Simulation summary

| compound | symmetry | method | result |
|---|---|---|---|
| cubic Sr2AlIrO6 | Fm-3m, cubic | r²SCAN | size of the spin moment per iridium atom with spin-orbit interaction included 0.56 μB |
| Ni2RhAu | P4/mmm | r²SCAN | size of the spin moment per nickel atom with spin-orbit interaction included 0.86 μB; size of the spin moment per rhodium atom with spin-orbit interaction included 0.96 μB; net spin moment with SOC 2.54 μB per formula unit |
| monoclinic Ba2AcNpO6 | P21/c, monoclinic | r²SCAN | size of the spin moment per neptunium atom with spin-orbit interaction included 1.69 μB |
| tetragonal Sc5Fe2Au | I4/mcm, tetragonal | r²SCAN | size of the spin moment per scandium atom with spin-orbit interaction included 0.31 μB; size of the spin moment per iron atom with spin-orbit interaction included 2.22 μB; net spin moment with SOC 1.55 μB per formula unit |